clean Ge(100)-p(2×2) with buckled dimers, surface Ge atom (bonded to 3 Ge, and to N of the adsorbate; 0.6 Å below the adsorbate-free surface's top heavy atom; one of 2 alike) beside intact adsorbed Hf(NMe2)4, coverage 0.78 per nm²
functional: r2SCAN+rVV10
shortest bond length Ge-Ge: 2.45 Å
longest bond length Ge-Ge: 2.53 Å
bond length Ge-N (to the adsorbate): 2.02 Å